According to DFT-r2SCAN, Ba2Ir2As2N (space group P-1) has an interband imaginary permittivity ε″ at 0.5 eV of 38, an interband imaginary permittivity ε″ at 0.75 eV of 26, an interband imaginary permittivity ε″ at 1 eV of 21, an interband imaginary permittivity ε″ at 1.25 eV of 14, an interband imaginary permittivity ε″ at 1.5 eV of 12 and an interband imaginary permittivity ε″ at 2 eV of 9.0.
According to r2SCAN+rVV10, orthorhombic Sr₃Bi₂O (space group Cmcm) has an interband imaginary permittivity ε″ at 3 eV of 6.4 and an interband imaginary permittivity ε″ at 5 eV of 7.0.
At the DFT-r2SCAN level, alpha-hafnium diantimonide shows an interband imaginary permittivity ε″ at 0.5 eV of 38, an interband imaginary permittivity ε″ at 0.75 eV of 41, an interband imaginary permittivity ε″ at 1 eV of 38, an interband imaginary permittivity ε″ at 1.25 eV of 34, an interband imaginary permittivity ε″ at 1.5 eV of 28 and an interband imaginary permittivity ε″ at 2 eV of 24.
According to r2SCAN+rVV10, SrZn2Sb2 (space group P-3m1) has an interband imaginary permittivity ε″ at 0.5 eV of 0.68, an interband imaginary permittivity ε″ at 0.75 eV of 0.63, an interband imaginary permittivity ε″ at 1 eV of 0.65, an interband imaginary permittivity ε″ at 1.25 eV of 1.8, an interband imaginary permittivity ε″ at 1.5 eV of 3.2 and an interband imaginary permittivity ε″ at 2 eV of 7.6.
At the r2SCAN+rVV10 level, rhombohedral Y₄N₃ (space group R-3m) shows an interband imaginary permittivity ε″ at 0.5 eV of 18, an interband imaginary permittivity ε″ at 0.75 eV of 25, an interband imaginary permittivity ε″ at 1 eV of 22, an interband imaginary permittivity ε″ at 1.25 eV of 19, an interband imaginary permittivity ε″ at 1.5 eV of 10 and an interband imaginary permittivity ε″ at 2 eV of 3.7.
At the DFT-r2SCAN level, cubic TiNbCr₄ (space group F-43m) shows an interband imaginary permittivity ε″ at 0.5 eV of 18, an interband imaginary permittivity ε″ at 0.75 eV of 25, an interband imaginary permittivity ε″ at 1 eV of 32, an interband imaginary permittivity ε″ at 1.25 eV of 39, an interband imaginary permittivity ε″ at 1.5 eV of 42 and an interband imaginary permittivity ε″ at 2 eV of 51.
According to DFT-r2SCAN, Li6Mg3Tl (space group P21/m) has an interband imaginary permittivity ε″ at 3 eV of 3.8 and an interband imaginary permittivity ε″ at 5 eV of 1.4.
According to DFT-r2SCAN, hexagonal Mg₆HgCd₂ (space group P-62m) has an interband imaginary permittivity ε″ at 3 eV of 5.2 and an interband imaginary permittivity ε″ at 5 eV of 1.2.
At the DFT-r2SCAN level, Ba2Pt6SiB (space group R-3m) shows an interband imaginary permittivity ε″ at 3 eV of 12 and an interband imaginary permittivity ε″ at 5 eV of 5.6.
According to DFT-r2SCAN, Ca3AgO4 (space group Pm-3m) has an interband imaginary permittivity ε″ at 3 eV of 0.28 and an interband imaginary permittivity ε″ at 5 eV of 2.3.
According to DFT-r2SCAN, orthorhombic YbMnSi (space group Pnma) has an interband imaginary permittivity ε″ at 3 eV of 11 and an interband imaginary permittivity ε″ at 5 eV of 7.8.
According to DFT-r2SCAN, ScWB4 (space group P6/mmm) has an interband imaginary permittivity ε″ at 3 eV of 14 and an interband imaginary permittivity ε″ at 5 eV of 8.5.
At the DFT-r2SCAN level, cubic La₅Ru₃Ga₂ (space group I2₁3) shows an interband imaginary permittivity ε″ at 3 eV of 18 and an interband imaginary permittivity ε″ at 5 eV of 8.1.
At the DFT-r2SCAN level, monoclinic Tl₂Ba₂AgO₆ (space group C2/m) shows an interband imaginary permittivity ε″ at 3 eV of 2.9 and an interband imaginary permittivity ε″ at 5 eV of 2.0.
According to DFT-r2SCAN, trigonal Hf₂CuAuGa₂ (space group P3m1) has an interband imaginary permittivity ε″ at 0.5 eV of 0.58, an interband imaginary permittivity ε″ at 0.75 eV of 20, an interband imaginary permittivity ε″ at 1 eV of 35, an interband imaginary permittivity ε″ at 1.25 eV of 21, an interband imaginary permittivity ε″ at 1.5 eV of 20 and an interband imaginary permittivity ε″ at 2 eV of 24.
At the DFT-r2SCAN level, tetragonal Ca₂ScAg₃ (space group P4/mmm) shows an interband imaginary permittivity ε″ at 0.5 eV of 95, an interband imaginary permittivity ε″ at 0.75 eV of 35, an interband imaginary permittivity ε″ at 1 eV of 14, an interband imaginary permittivity ε″ at 1.25 eV of 9.0, an interband imaginary permittivity ε″ at 1.5 eV of 8.8 and an interband imaginary permittivity ε″ at 2 eV of 7.1.
According to DFT-r2SCAN, Ca5LaS6 (space group C2/m) has an interband imaginary permittivity ε″ at 0.5 eV of 0.10, an interband imaginary permittivity ε″ at 0.75 eV of 0.03, an interband imaginary permittivity ε″ at 1 eV of 0.02, an interband imaginary permittivity ε″ at 1.25 eV of 0.06, an interband imaginary permittivity ε″ at 1.5 eV of 0.40 and an interband imaginary permittivity ε″ at 2 eV of 0.20.
According to DFT-r2SCAN, tetragonal Heusler Rh₂FeSn has an interband imaginary permittivity ε″ at 0.5 eV of 17, an interband imaginary permittivity ε″ at 0.75 eV of 16, an interband imaginary permittivity ε″ at 1 eV of 16, an interband imaginary permittivity ε″ at 1.25 eV of 17, an interband imaginary permittivity ε″ at 1.5 eV of 22 and an interband imaginary permittivity ε″ at 2 eV of 25.
According to DFT-r2SCAN, monoclinic La₂IrCu₂ (space group C2/m) has an interband imaginary permittivity ε″ at 0.5 eV of 65, an interband imaginary permittivity ε″ at 0.75 eV of 45, an interband imaginary permittivity ε″ at 1 eV of 31, an interband imaginary permittivity ε″ at 1.25 eV of 26, an interband imaginary permittivity ε″ at 1.5 eV of 23 and an interband imaginary permittivity ε″ at 2 eV of 18.
According to DFT-r2SCAN, tetragonal ScZr₂Au (space group P4mm) has an interband imaginary permittivity ε″ at 0.5 eV of 76, an interband imaginary permittivity ε″ at 0.75 eV of 53, an interband imaginary permittivity ε″ at 1 eV of 41, an interband imaginary permittivity ε″ at 1.25 eV of 37, an interband imaginary permittivity ε″ at 1.5 eV of 34 and an interband imaginary permittivity ε″ at 2 eV of 20.
According to DFT-r2SCAN, tetragonal Y₂MgIn (space group P4/mmm) has an interband imaginary permittivity ε″ at 0.5 eV of 9.5, an interband imaginary permittivity ε″ at 0.75 eV of 19, an interband imaginary permittivity ε″ at 1 eV of 29, an interband imaginary permittivity ε″ at 1.25 eV of 30, an interband imaginary permittivity ε″ at 1.5 eV of 30 and an interband imaginary permittivity ε″ at 2 eV of 18.
At the DFT-r2SCAN level, trigonal AmAgZnP₂ (space group P3m1) shows an interband imaginary permittivity ε″ at 3 eV of 9.7 and an interband imaginary permittivity ε″ at 5 eV of 10.
At the DFT-r2SCAN level, hexagonal RhZn₅ (space group P-62m) shows an interband imaginary permittivity ε″ at 0.5 eV of 50, an interband imaginary permittivity ε″ at 0.75 eV of 49, an interband imaginary permittivity ε″ at 1 eV of 36, an interband imaginary permittivity ε″ at 1.25 eV of 19, an interband imaginary permittivity ε″ at 1.5 eV of 17 and an interband imaginary permittivity ε″ at 2 eV of 12.
According to DFT-r2SCAN, monoclinic Sr₂Cu₃Ga₂ (space group C2/m) has an interband imaginary permittivity ε″ at 3 eV of 7.9 and an interband imaginary permittivity ε″ at 5 eV of 4.8.
According to DFT-r2SCAN, Mo2Fe3Ge (space group R-3m) has an interband imaginary permittivity ε″ at 0.5 eV of 78, an interband imaginary permittivity ε″ at 0.75 eV of 62, an interband imaginary permittivity ε″ at 1 eV of 42, an interband imaginary permittivity ε″ at 1.25 eV of 34, an interband imaginary permittivity ε″ at 1.5 eV of 30 and an interband imaginary permittivity ε″ at 2 eV of 26.
According to DFT-r2SCAN, AmOCl (space group P4/nmm) has an interband imaginary permittivity ε″ at 0.5 eV of 3.2, an interband imaginary permittivity ε″ at 0.75 eV of 2.8, an interband imaginary permittivity ε″ at 1 eV of 1.9, an interband imaginary permittivity ε″ at 1.25 eV of 1.2, an interband imaginary permittivity ε″ at 1.5 eV of 0.90 and an interband imaginary permittivity ε″ at 2 eV of 0.15.
At the DFT-r2SCAN level, tetragonal Ag₃In (space group I4/mmm) shows an interband imaginary permittivity ε″ at 0.5 eV of 44, an interband imaginary permittivity ε″ at 0.75 eV of 16, an interband imaginary permittivity ε″ at 1 eV of 18, an interband imaginary permittivity ε″ at 1.25 eV of 8.0, an interband imaginary permittivity ε″ at 1.5 eV of 7.8 and an interband imaginary permittivity ε″ at 2 eV of 8.5.
According to DFT-r2SCAN, tetragonal PaTc₂Al (space group P4/mmm) has an interband imaginary permittivity ε″ at 0.5 eV of 44, an interband imaginary permittivity ε″ at 0.75 eV of 33, an interband imaginary permittivity ε″ at 1 eV of 29, an interband imaginary permittivity ε″ at 1.25 eV of 23, an interband imaginary permittivity ε″ at 1.5 eV of 21 and an interband imaginary permittivity ε″ at 2 eV of 21.
At the r2SCAN+rVV10 level, monoclinic Au₃Bi₂Sb₂ (space group C2/m) shows an interband imaginary permittivity ε″ at 0.5 eV of 102, an interband imaginary permittivity ε″ at 0.75 eV of 71, an interband imaginary permittivity ε″ at 1 eV of 45, an interband imaginary permittivity ε″ at 1.25 eV of 35, an interband imaginary permittivity ε″ at 1.5 eV of 29 and an interband imaginary permittivity ε″ at 2 eV of 20.
According to DFT-r2SCAN, hexagonal Ti₅Co (space group P6₃/mmc) has an interband imaginary permittivity ε″ at 3 eV of 18 and an interband imaginary permittivity ε″ at 5 eV of 7.5.
According to DFT-r2SCAN, orthorhombic LaNiCuIn₅ (space group Imm2) has an interband imaginary permittivity ε″ at 0.5 eV of 63, an interband imaginary permittivity ε″ at 0.75 eV of 38, an interband imaginary permittivity ε″ at 1 eV of 38, an interband imaginary permittivity ε″ at 1.25 eV of 38, an interband imaginary permittivity ε″ at 1.5 eV of 37 and an interband imaginary permittivity ε″ at 2 eV of 25.
According to DFT-r2SCAN, hexagonal TmMgGa (space group P-62m) has an interband imaginary permittivity ε″ at 3 eV of 12 and an interband imaginary permittivity ε″ at 5 eV of 6.9.